Relaxed structures from a DFT study of C on Ga's site at the As core of the perfect 60° dislocation in GaAs (F-43m)

They can include metastable forms and reference structures, such as a clean host or a free molecule. Learned potentials proposed many of the starting structures, and made any amorphous part.

The defect in the dipole's cell (As288CGa287, charge +1), relaxed in r2SCAN:
576
Lattice="18.9511 -19.7375 -0.8986 22.6495 19.7375 0.508 0 0 16.0337" pbc="T T T"
As 24.823 -0.436 -0.231
As 23.014 -3.712 0.008
Ga 18.34 -2.88 -0.009
Ga 25.322 -2.874 0.011
Ga 23.184 -6.177 0.139
As 16.105 -3.76 0.077
As 20.635 -16.853 0.21
Ga 23.011 -16.023 0.204
As 23.186 -13.559 0.235
As 25.61 -10.288 0.229
Ga 20.928 -9.453 0.222
As 20.874 -6.992 0.161
As 27.961 -6.928 0.205
Ga 16.274 -6.199 0.224
As 30.341 -3.439 0.187
Ga 16.119 -16.03 0.27
As 16.273 -13.576 0.329
Ga 25.555 -12.782 0.251
Ga 18.577 -12.737 0.266
As 18.622 -10.282 0.267
Ga 27.955 -9.449 0.27
Ga 30.304 -5.997 0.271
Ga 14.073 -9.482 0.388
As 14.017 -7.06 0.389
As 11.126 -0.577 0.4
As 11.787 -10.286 0.511
Ga 11.582 -2.953 0.535
Ga 32.884 -2.739 0.494
As 7.161 -7.055 0.724
Ga 9.439 -6.303 0.713
As 40.426 -0.429 0.666
As 33.503 -0.315 0.737
Ga 35.913 0.452 0.695
As 36.457 2.877 0.839
Ga 5.284 -2.848 0.907
Ga 8.081 0.223 1.045
Ga 1.191 0.452 1.049
Ga 32.137 3.969 1.009
Ga 34.442 7.044 0.959
As 9.345 -3.871 1.05
As 5.67 -0.425 1.063
As 29.902 3.11 1.146
As 32.131 6.358 1.062
As 8.813 2.645 1.173
Ga 27.562 7.076 1.244
Ga 29.818 10.27 1.167
Ga 11.352 3.418 1.273
As 11.312 5.977 1.252
Ga 13.65 6.911 1.327
As 13.66 9.436 1.276
As 27.526 9.5 1.26
Ga 16.006 10.268 1.349
Ga 25.356 13.595 1.348
Ga 25.445 3.742 1.413
As 18.41 6.153 1.407
As 25.315 6.19 1.354
Ga 20.716 6.986 1.404
As 20.68 9.449 1.378
Ga 22.985 10.287 1.355
As 23.05 12.746 1.387
As 16.072 12.759 1.355
Ga 18.434 13.56 1.398
As 14.446 -0.55 1.53
As 16.255 2.834 1.46
As 23.211 2.86 1.503
Ga 18.559 3.687 1.49
As 18.638 16.026 1.459
As 25.599 16.043 1.465
Ga 21.016 16.868 1.468
As 21.362 -0.443 1.746
Ga 16.676 0.388 1.661
Ga 23.619 0.419 1.73
As 28.274 -0.361 1.771
As 19.515 -3.717 2.023
Ga 21.794 -2.884 1.984
As 26.605 -3.662 2.061
Ga 14.961 -2.927 2.062
Ga 28.951 -2.775 2.119
Ga 30.268 0.901 2.066
Ga 19.528 -16.016 2.224
Ga 22.036 -12.734 2.241
As 22.092 -10.269 2.229
Ga 24.426 -9.462 2.223
As 17.423 -7.013 2.23
As 24.391 -6.985 2.16
Ga 19.702 -6.171 2.158
Ga 26.719 -6.143 2.185
As 17.194 -16.876 2.262
As 19.705 -13.559 2.264
Ga 15.179 -12.726 2.349
As 29.12 -10.331 2.293
Ga 17.485 -9.459 2.279
As 31.481 -6.892 2.307
As 15.2 -10.292 2.379
Ga 12.887 -6.282 2.414
As 12.787 -3.868 2.405
Ga 10.642 -9.544 2.538
Ga 33.86 -6.123 2.454
As 34.024 -3.637 2.505
As 10.632 -7.145 2.603
Ga 36.464 -2.858 2.57
As 36.97 -0.424 2.688
Ga 39.351 0.428 2.68
Ga 6.16 -6.168 2.758
C 8.483 -3.137 2.841
Ga 32.571 0.732 2.786
As 6.503 -3.683 2.862
Ga 35.459 3.797 2.865
As 35.536 6.221 2.947
As 8.922 -1.075 3.026
As 2.264 -0.405 3.048
As 33.17 3.088 2.983
Ga 4.63 0.45 3.08
As 5.187 2.867 3.106
Ga 7.638 3.593 3.133
Ga 30.995 7.108 3.09
As 30.966 9.511 3.149
Ga 28.76 3.9 3.168
As 7.761 6.087 3.159
As 28.716 6.308 3.229
Ga 10.139 6.875 3.231
As 12.665 2.674 3.31
As 24.138 9.479 3.349
Ga 12.49 10.312 3.257
Ga 26.425 10.339 3.281
As 26.487 12.794 3.331
Ga 13.105 0.199 3.396
As 26.596 2.91 3.422
Ga 14.988 3.62 3.423
As 14.877 6.108 3.353
As 21.892 6.169 3.412
Ga 17.206 6.961 3.397
Ga 24.172 7.021 3.361
As 17.184 9.44 3.361
Ga 19.514 10.265 3.381
As 19.583 12.733 3.399
Ga 21.914 13.569 3.396
Ga 24.457 16.897 3.442
As 19.77 2.861 3.519
Ga 22.045 3.709 3.491
As 22.123 16.028 3.462
As 17.895 -0.445 3.713
Ga 20.158 0.412 3.709
Ga 27.042 0.493 3.722
As 24.821 -0.438 3.777
As 23.013 -3.713 4.019
Ga 18.336 -2.878 4.008
Ga 25.321 -2.875 4.021
Ga 23.183 -6.178 4.148
As 16.096 -3.751 4.098
As 20.635 -16.853 4.221
Ga 23.012 -16.022 4.217
As 23.186 -13.559 4.245
As 25.61 -10.288 4.237
Ga 20.928 -9.453 4.232
As 20.874 -6.992 4.172
As 27.961 -6.928 4.213
Ga 16.273 -6.192 4.233
As 30.341 -3.439 4.196
Ga 16.118 -16.03 4.281
As 16.272 -13.576 4.34
Ga 25.555 -12.781 4.257
Ga 18.576 -12.737 4.277
As 18.622 -10.282 4.279
Ga 27.955 -9.449 4.277
Ga 30.304 -5.997 4.28
As 11.04 -0.724 4.284
Ga 14.071 -9.482 4.399
As 14.018 -7.059 4.407
Ga 11.623 -3.062 4.382
As 11.784 -10.281 4.528
As 9.363 -3.924 4.493
Ga 32.884 -2.739 4.503
Ga 9.433 -6.356 4.567
As 7.151 -7.072 4.748
As 40.427 -0.429 4.675
As 33.503 -0.315 4.747
Ga 35.913 0.452 4.705
Ga 5.277 -2.833 4.867
As 36.457 2.877 4.85
Ga 8.146 0.228 5.043
Ga 32.137 3.97 5.019
Ga 34.441 7.048 4.977
As 5.708 -0.42 5.081
Ga 1.192 0.451 5.06
As 8.822 2.666 5.106
As 32.13 6.359 5.073
As 29.901 3.11 5.155
Ga 27.559 7.07 5.249
Ga 29.81 10.256 5.175
Ga 11.357 3.431 5.268
As 11.314 5.984 5.256
Ga 13.653 6.913 5.333
As 13.66 9.437 5.282
As 27.519 9.491 5.269
Ga 25.357 13.599 5.345
Ga 25.444 3.739 5.42
As 18.408 6.15 5.414
As 25.312 6.186 5.362
Ga 20.715 6.984 5.41
As 20.679 9.448 5.383
Ga 16.006 10.269 5.356
Ga 22.985 10.287 5.358
As 23.051 12.747 5.386
As 16.072 12.759 5.362
Ga 18.434 13.56 5.406
As 25.593 16.048 5.392
As 14.407 -0.543 5.532
As 16.251 2.831 5.469
As 23.209 2.858 5.511
Ga 18.557 3.684 5.498
As 18.638 16.026 5.468
Ga 21.015 16.869 5.476
Ga 16.652 0.381 5.657
Ga 23.617 0.417 5.738
As 21.36 -0.444 5.754
As 28.274 -0.362 5.779
As 19.513 -3.717 6.034
Ga 21.792 -2.886 5.994
As 26.605 -3.662 6.071
Ga 14.877 -2.927 6.057
Ga 28.952 -2.776 6.129
Ga 30.267 0.902 6.075
Ga 19.529 -16.017 6.235
As 22.092 -10.269 6.239
Ga 24.426 -9.462 6.232
As 17.418 -7.01 6.241
As 24.391 -6.985 6.169
Ga 19.698 -6.171 6.169
Ga 26.719 -6.144 6.193
As 17.194 -16.876 6.273
As 19.705 -13.56 6.275
Ga 22.036 -12.733 6.25
As 29.121 -10.33 6.299
Ga 17.482 -9.457 6.288
As 31.482 -6.892 6.315
Ga 15.178 -12.724 6.36
As 15.196 -10.289 6.392
Ga 12.863 -6.269 6.42
As 12.683 -3.861 6.401
Ga 10.618 -9.475 6.53
Ga 33.861 -6.123 6.462
As 34.026 -3.637 6.513
As 10.581 -7.057 6.575
Ga 36.464 -2.858 6.579
Ga 8.449 -3.088 6.734
As 36.971 -0.423 6.698
Ga 39.351 0.428 6.689
Ga 6.072 -6.213 6.775
Ga 32.57 0.732 6.796
As 6.162 -3.782 6.872
Ga 35.459 3.797 6.876
As 33.17 3.088 6.993
As 35.536 6.221 6.96
As 9.053 -0.741 7.097
As 2.278 -0.408 7.051
Ga 4.645 0.445 7.092
As 5.198 2.863 7.112
Ga 7.655 3.573 7.122
Ga 30.996 7.115 7.1
Ga 28.759 3.904 7.176
As 7.766 6.077 7.156
As 28.717 6.313 7.237
Ga 10.139 6.877 7.238
As 30.961 9.518 7.16
As 12.67 2.705 7.317
Ga 12.491 10.313 7.265
Ga 26.393 10.303 7.291
As 26.428 12.74 7.34
Ga 13.153 0.241 7.442
As 26.597 2.911 7.43
Ga 14.992 3.638 7.43
As 14.882 6.122 7.362
As 21.882 6.158 7.42
Ga 17.212 6.967 7.405
Ga 24.161 7.005 7.37
As 17.187 9.445 7.369
As 24.114 9.455 7.357
Ga 19.517 10.267 7.387
As 19.588 12.735 7.404
Ga 21.919 13.571 7.399
Ga 24.493 16.893 7.425
As 19.764 2.854 7.527
Ga 22.038 3.7 7.5
As 22.144 16.028 7.455
As 17.88 -0.446 7.714
Ga 20.147 0.406 7.712
Ga 27.042 0.494 7.731
As 24.821 -0.438 7.785
As 23.01 -3.715 8.029
Ga 18.305 -2.881 8.004
Ga 25.319 -2.876 8.03
As 16.056 -3.748 8.087
As 20.644 -16.859 8.226
Ga 23.022 -16.024 8.224
As 25.613 -10.292 8.242
Ga 20.926 -9.453 8.241
As 20.871 -6.992 8.182
As 27.963 -6.928 8.221
Ga 16.254 -6.187 8.237
Ga 23.182 -6.18 8.158
As 30.343 -3.439 8.205
Ga 16.118 -16.028 8.291
As 23.189 -13.561 8.251
Ga 25.559 -12.787 8.259
Ga 18.575 -12.736 8.287
As 18.619 -10.28 8.289
Ga 27.957 -9.449 8.285
Ga 30.306 -5.997 8.288
As 16.27 -13.572 8.352
Ga 14.059 -9.471 8.407
As 13.996 -7.049 8.414
As 11.139 -0.641 8.391
As 11.765 -10.251 8.518
Ga 11.629 -3.014 8.451
Ga 32.888 -2.739 8.513
Ga 9.468 -6.362 8.645
As 7.162 -7.053 8.75
As 9.456 -3.982 8.726
As 40.433 -0.431 8.68
Ga 35.913 0.454 8.715
As 33.504 -0.314 8.756
Ga 5.179 -2.85 8.904
As 36.455 2.881 8.863
Ga 32.136 3.973 9.028
Ga 34.433 7.072 8.975
As 5.713 -0.437 9.089
Ga 8.135 0.329 9.08
Ga 1.2 0.443 9.064
As 8.825 2.734 9.149
As 32.128 6.363 9.081
As 29.901 3.113 9.163
Ga 29.809 10.277 9.186
Ga 11.362 3.452 9.281
As 11.318 5.999 9.265
Ga 13.656 6.923 9.342
Ga 27.559 7.071 9.259
As 13.663 9.444 9.291
As 27.52 9.492 9.278
Ga 25.443 3.738 9.429
As 18.407 6.152 9.424
As 25.312 6.184 9.37
Ga 20.713 6.982 9.42
As 20.673 9.445 9.393
Ga 16.009 10.273 9.364
Ga 22.976 10.281 9.369
As 23.035 12.739 9.398
As 16.075 12.762 9.37
Ga 18.438 13.56 9.412
Ga 25.336 13.589 9.361
As 25.519 16.042 9.438
As 16.253 2.836 9.478
As 23.208 2.856 9.519
Ga 18.557 3.687 9.507
As 18.647 16.025 9.471
Ga 21.028 16.867 9.474
As 14.441 -0.538 9.56
Ga 16.673 0.39 9.678
Ga 23.614 0.415 9.744
As 21.355 -0.445 9.759
As 28.275 -0.361 9.787
As 19.491 -3.716 10.036
Ga 21.777 -2.887 9.997
As 26.606 -3.663 10.077
Ga 14.915 -2.926 10.093
Ga 28.952 -2.775 10.136
Ga 30.268 0.904 10.082
Ga 19.535 -16.022 10.24
As 22.094 -10.271 10.245
Ga 24.43 -9.47 10.241
As 17.405 -7.004 10.246
As 24.393 -6.99 10.177
Ga 19.688 -6.169 10.175
Ga 26.72 -6.145 10.201
As 17.199 -16.88 10.278
As 19.709 -13.564 10.28
Ga 22.04 -12.735 10.257
As 29.123 -10.323 10.31
Ga 17.473 -9.451 10.295
As 31.485 -6.888 10.324
Ga 15.172 -12.715 10.368
As 15.185 -10.278 10.402
Ga 12.863 -6.254 10.441
As 12.729 -3.842 10.44
Ga 33.865 -6.121 10.471
As 34.035 -3.636 10.522
Ga 10.631 -9.505 10.564
As 10.605 -7.105 10.629
Ga 36.478 -2.86 10.587
As 36.975 -0.426 10.704
Ga 39.355 0.423 10.694
Ga 6.072 -6.213 10.777
Ga 8.461 -3.095 10.825
Ga 32.571 0.734 10.804
As 6.166 -3.782 10.876
Ga 35.454 3.814 10.882
As 33.169 3.092 11.001
As 35.525 6.244 10.965
As 9.053 -0.732 11.101
As 2.274 -0.412 11.063
Ga 4.647 0.44 11.089
As 5.203 2.863 11.123
Ga 7.652 3.615 11.15
Ga 30.992 7.118 11.108
Ga 28.759 3.903 11.185
As 7.764 6.103 11.176
As 28.715 6.311 11.246
Ga 10.143 6.886 11.25
As 30.962 9.52 11.167
As 12.67 2.709 11.324
Ga 12.493 10.318 11.275
Ga 26.392 10.303 11.298
As 26.427 12.739 11.348
Ga 13.143 0.244 11.44
As 26.596 2.911 11.439
Ga 14.993 3.639 11.439
As 14.882 6.124 11.371
As 21.883 6.158 11.429
Ga 17.21 6.968 11.414
Ga 24.161 7.004 11.379
As 17.185 9.445 11.378
As 24.113 9.454 11.366
Ga 19.514 10.266 11.398
As 19.581 12.732 11.416
Ga 21.91 13.566 11.413
As 19.765 2.855 11.536
Ga 22.039 3.701 11.508
As 22.114 16.024 11.479
Ga 24.444 16.894 11.46
As 17.894 -0.445 11.73
Ga 20.157 0.408 11.725
Ga 27.041 0.493 11.738
As 24.82 -0.438 11.792
As 23.01 -3.715 12.029
Ga 18.315 -2.88 12.027
Ga 25.318 -2.876 12.034
As 16.068 -3.746 12.127
As 20.642 -16.86 12.237
Ga 23.021 -16.025 12.229
Ga 20.926 -9.453 12.245
As 20.871 -6.992 12.184
As 27.963 -6.928 12.231
Ga 23.181 -6.179 12.162
As 30.343 -3.438 12.213
Ga 16.119 -16.03 12.293
As 23.189 -13.562 12.262
Ga 25.56 -12.79 12.284
Ga 18.576 -12.737 12.289
As 18.62 -10.282 12.289
As 25.613 -10.294 12.259
Ga 27.957 -9.449 12.297
Ga 16.257 -6.185 12.255
Ga 30.305 -5.997 12.297
As 16.272 -13.575 12.352
Ga 14.056 -9.46 12.425
As 13.994 -7.034 12.438
As 11.134 -0.632 12.408
Ga 11.628 -3.008 12.476
Ga 32.888 -2.739 12.518
As 11.767 -10.249 12.561
Ga 9.471 -6.352 12.667
As 40.429 -0.431 12.691
Ga 35.914 0.454 12.717
As 7.165 -7.05 12.754
As 9.457 -3.973 12.834
As 33.505 -0.315 12.762
Ga 5.18 -2.851 12.898
As 36.456 2.88 12.86
Ga 32.136 3.975 13.037
Ga 34.434 7.074 12.999
As 5.707 -0.438 13.096
Ga 8.122 0.334 13.068
Ga 1.194 0.443 13.071
As 32.129 6.365 13.089
As 8.822 2.735 13.162
As 29.901 3.115 13.173
Ga 29.81 10.28 13.192
Ga 11.361 3.45 13.29
As 11.318 5.999 13.275
Ga 27.561 7.073 13.268
As 13.663 9.444 13.3
As 27.521 9.494 13.285
Ga 25.445 3.74 13.437
As 18.407 6.152 13.432
As 25.313 6.186 13.379
Ga 13.655 6.923 13.351
Ga 20.714 6.982 13.428
As 20.673 9.445 13.402
Ga 16.009 10.273 13.375
Ga 22.977 10.282 13.378
As 23.036 12.739 13.409
As 16.075 12.762 13.381
Ga 18.438 13.561 13.426
Ga 25.338 13.589 13.368
As 16.253 2.835 13.487
As 23.21 2.858 13.528
Ga 18.557 3.686 13.515
As 18.648 16.025 13.491
As 25.52 16.041 13.45
Ga 21.03 16.866 13.505
As 14.441 -0.54 13.561
Ga 16.675 0.387 13.688
As 21.362 -0.444 13.77
As 28.274 -0.36 13.795
Ga 23.619 0.418 13.754
As 19.518 -3.718 14.042
Ga 21.795 -2.886 14.005
As 26.604 -3.661 14.084
Ga 14.891 -2.922 14.123
Ga 28.951 -2.774 14.143
Ga 30.268 0.904 14.089
Ga 19.53 -16.017 14.245
Ga 24.426 -9.462 14.248
As 24.391 -6.984 14.183
Ga 19.699 -6.172 14.182
Ga 26.719 -6.143 14.209
As 17.195 -16.877 14.285
As 19.706 -13.56 14.287
Ga 22.037 -12.734 14.265
As 22.092 -10.269 14.252
As 29.121 -10.331 14.32
Ga 17.483 -9.458 14.301
As 17.42 -7.013 14.25
As 31.482 -6.892 14.333
Ga 15.179 -12.725 14.372
As 15.198 -10.29 14.401
Ga 12.854 -6.229 14.464
Ga 33.861 -6.123 14.48
As 12.682 -3.815 14.503
As 34.026 -3.637 14.531
Ga 10.622 -9.467 14.598
Ga 36.464 -2.857 14.595
As 10.585 -7.048 14.683
As 36.971 -0.423 14.712
Ga 39.351 0.428 14.704
Ga 6.076 -6.211 14.777
Ga 32.57 0.731 14.81
As 6.166 -3.78 14.879
Ga 8.449 -3.071 14.928
Ga 35.46 3.796 14.887
As 33.17 3.088 15.007
As 35.537 6.219 14.968
As 9.064 -0.718 15.089
As 2.265 -0.408 15.073
Ga 4.625 0.446 15.082
As 5.195 2.86 15.133
Ga 30.997 7.119 15.117
Ga 7.653 3.567 15.183
Ga 28.76 3.907 15.195
As 7.766 6.071 15.199
As 30.964 9.524 15.174
As 12.671 2.708 15.334
As 28.718 6.316 15.256
Ga 10.139 6.874 15.262
Ga 12.49 10.312 15.284
Ga 26.396 10.305 15.305
Ga 13.151 0.243 15.44
As 26.597 2.914 15.448
Ga 14.993 3.64 15.448
As 14.883 6.123 15.379
As 21.884 6.16 15.437
Ga 17.212 6.969 15.423
Ga 24.162 7.007 15.387
As 17.188 9.446 15.388
As 24.116 9.457 15.375
Ga 19.518 10.268 15.408
As 19.588 12.735 15.428
As 26.431 12.742 15.356
Ga 21.92 13.571 15.427
As 19.767 2.856 15.544
Ga 22.041 3.703 15.517
As 22.148 16.027 15.503
Ga 24.499 16.89 15.497
As 17.896 -0.448 15.739
Ga 20.158 0.409 15.734
Ga 27.043 0.496 15.747
